1. hydroxylated α-cristobalite SiO2(101) (single silanols, 4.9 OH/nm²), Si atom (in Cl3Si; bonded to 3 Cl, and to O of the surface) of the adsorbed product of the step O-SiMe3* + SiCl4 → O-SiCl3* + SiMe3Cl (earlier: SiMe3(NMe2) binds at O-H and loses NMe2 as HNMe2), surface coverage 0.61 nm⁻²: PBEsol ΔSCF on r2SCAN+rVV10 geometries (remark: not checked against measurements; the product may have lower forms) Si 2p3/2 binding energy shift relative to Si bonded to 4 Cl in gas-phase SiCl4 -0.66 eV
2. (0001) face of ruthenium with 25% of its hcp hollows filled by oxygen in a 2×2 superstructure, Si atom (in SiH; bonded to H, and to 3 Ru of the surface) of reacted SiH4 (split into SiH2 (on Ru) and 2 × H (on Ru)), surface coverage 0.99 nm⁻²: RPBE ΔSCF on r2SCAN+rVV10 geometries (remark: not checked against measurements; other products may be lower) shift in Si 2p3/2 core ionisation energy (binding energy plus adsorbate-free surface work function) relative to silicon attached to 4 H in SiH4 gas -2.56 eV
3. bare α-Al2O3(0001), Si atom (in C2H7Si; bonded to H and 2 C, and to O of the surface) of reacted SiHMe3 (split into C2H7Si (on Al and O) and CH3 (on Al)), coverage 0.73 per nm²: HSE06 ΔSCF on r2SCAN+rVV10 geometries (remark: not checked against measurements; other products may be lower) core-level Si 2p3/2 binding-energy shift (relative to Si bonded to H and 3 C in gaseous SiHMe3) 0.89 eV
4. bare (100)-oriented silicon surface with asymmetric dimers in a primitive (2×2) pattern, Si atom (in SiH3; bonded to 3 H, and to Si of the surface) of reacted SiH3Cl (split into SiH3 (on Si) and Cl (on Si)), surface coverage 0.85 nm⁻²: r2SCAN ΔSCF on r2SCAN+rVV10 geometries (remark: not checked against measurements; other products may be lower) Si 2p3/2 binding energy shift relative to Si bonded to 3 H and Cl in gas-phase SiH3Cl -2.89 eV, initial-state part of the Si 2p3/2 shift (relative to Si bonded to 3 H and Cl in gaseous SiH3Cl) -0.57 eV, final-state (screening) part of the Si 2p3/2 shift (relative to Si bonded to 3 H and Cl in gaseous SiH3Cl) -2.32 eV